When AuSrAs [P-6m2] is calculated with SCAN, the density of electronic states g(E) within roughly 0.4 eV on either side of the Fermi level is 0.203 states/eV per atom. We ran r2SCAN+SOC on Sr2Au3Ga [Pmm2] and found that its density of electronic states g(E) within roughly 0.4 eV on either side of the Fermi level is 0.495 states/eV per atom. When Cu substituting for Al in B2 NiAl [Pm-3m] (1 in 16) is calculated with PBEsol, the density of electronic states g(E) within roughly 0.4 eV on either side of the Fermi level is 0.469 states/eV per atom. We ran BEEF-vdW on the point defect V_Cu[0] in Cu2Co3Y [P6/mmm] (36-atom cell) and found that its density of electronic states g(E) within roughly 0.4 eV on either side of the Fermi level is 0.876 states/eV per atom, its spin polarization near the Fermi level is -52.56 %, its net spin magnetic moment per cell is 22.38 μB and its max. atomic spin moment ms is 1.435 μB. We ran HSE12s on Ta3Ni [Pm-3n] and found that its density of electronic states g(E) within roughly 0.4 eV on either side of the Fermi level is 0.774 states/eV per atom. We ran PBEsol on Hf2Zn3In [Fmmm] and found that its density of electronic states g(E) within roughly 0.4 eV on either side of the Fermi level is 0.485 states/eV per atom. We ran r2SCAN on MoCo4Pt [F-43m] (remark: doubtful) and found that its density of electronic states g(E) within roughly 0.4 eV on either side of the Fermi level is 1.087 states/eV per atom, its spin polarization near the Fermi level is -52.75 % and its max. atomic spin moment ms is 1.717 μB. When the point defect Au_Bi[0] in Bi2AuY [P4/mmm] (32-atom cell) is calculated with vdW-DF2, the density of electronic states g(E) within roughly 0.4 eV on either side of the Fermi level is 0.468 states/eV per atom. We ran OFR2 on the point defect N_C (site 2 of 8) in WSi7C8 [Pm] (1 in 16) and found that its density of electronic states g(E) within roughly 0.4 eV on either side of the Fermi level is 0.170 states/eV per atom. We ran r2SCAN on the point defect Pb_Al in γ-titanium aluminide (1 in 16) and found that its density of electronic states g(E) within roughly 0.4 eV on either side of the Fermi level is 0.775 states/eV per atom. When Cr3Ge [Pm-3n] is calculated with TASK, the density of electronic states g(E) within roughly 0.4 eV on either side of the Fermi level is 0.701 states/eV per atom. We ran r2SCAN on the point defect V_Al[0] (next to 6 Al, 2 Pt and 6 Rh) in Al6PtRh5 [Cmmm] (36-atom cell) and found that its density of electronic states g(E) within roughly 0.4 eV on either side of the Fermi level is 0.271 states/eV per atom. When the point defect Ag_Rh (next to 8 Ti) in Rh2MoTi3 [P-3m1] (1 in 12) is calculated with PBEsol, the density of electronic states g(E) within roughly 0.4 eV on either side of the Fermi level is 0.596 states/eV per atom. We ran LDA on the point defect H_i[0] in Ta3Si2 [P4/mbm] (30-atom cell) and found that its density of electronic states g(E) within roughly 0.4 eV on either side of the Fermi level is 0.530 states/eV per atom. We ran LDA on CoSeBr [Pmmn] and found that its density of electronic states g(E) within roughly 0.4 eV on either side of the Fermi level is 0.771 states/eV per atom and its max. atomic spin moment ms is 0.001 μB. When the point defect N_i[0] in La3Sb [Pm-3m] (32-atom cell) is calculated with HSE06, the density of electronic states g(E) within roughly 0.4 eV on either side of the Fermi level is 0.937 states/eV per atom.